- monoclinic GeMg2O6Si [Cc, #9], uniaxial [001] strain of +2.4%: MACE-MPA-0 (machine-learned potential) energy relative to the unstrained cell 3.205 meV/atom, uniaxial stress, positive in tension 3.670 GPa
- tetragonal Ag4Al3 [I4mm, #107], +1.2% isotropic strain within the (001) plane: r²SCAN energy relative to the unstrained cell 1.311 meV/atom, mean in-plane stress, positive in tension 0.910 GPa
- orthorhombic AlAs3Ga2 [Cmc21, #36], -1.5% strain along the [100] axis, no transverse cell relaxation: PBEsol energy relative to the unstrained cell 2.197 meV/atom, uniaxial stress, positive in tension -2.029 GPa
- α-arsenic(III) telluride, -0.8% isotropic strain within the (100) plane: r2SCAN+D3(BJ) energy relative to the unstrained cell 1.042 meV/atom, mean in-plane stress, positive in tension -0.708 GPa
- D1a Ni4W, uniaxial [110] strain of -1.2%: PET-OMat-S (machine-learned potential) energy relative to the unstrained cell 1.037 meV/atom, uniaxial stress, positive in tension -2.338 GPa
- monoclinic PSb2Te3 [Cm, #8], +1% strain along the [001] axis, no transverse cell relaxation: rVV10 energy relative to the unstrained cell 0.610 meV/atom, uniaxial stress, positive in tension 0.530 GPa
- tetragonal AsIn2P [P4/mmm, #123], [001]–[110] shear strain: +0.75%: PBEsol (remark: doubtful: the k-mesh, or the interpolation on it, may be too coarse) energy relative to the unstrained cell 0.027 meV/atom, shear stress 0.136 GPa
- monoclinic Pb2SSnSrTe3 [Pm, #6], +2% strain along the [100] axis, no transverse cell relaxation: PET-OMAD-S (machine-learned potential) energy relative to the unstrained cell 2.334 meV/atom, uniaxial stress, positive in tension 1.126 GPa
- InAlTe2 [Cm], +3% uniaxial strain along [100]: SevenNet-l3i5 (machine-learned potential) energy relative to the unstrained cell 2.871 meV/atom, uniaxial stress, positive in tension 0.912 GPa
- orthorhombic Mn3Sn2 [Pnma, #62], [100]–[010] shear strain: +5.4%: HSE06 (remark: doubtful) energy relative to the unstrained cell 6.956 meV/atom, shear stress 2.042 GPa
- cubic BIr6Y2 [Fm-3m, #225], +2% biaxial (001) strain at constant perpendicular cell length: r²SCAN (remark: doubtful) energy relative to the unstrained cell 19.76 meV/atom
- rhombohedral Pb7S3Se3Te [R3m, #160], +2% biaxial (0001) strain at constant perpendicular cell length: PBEsol energy relative to the unstrained cell 7.946 meV/atom, mean in-plane stress, positive in tension 2.240 GPa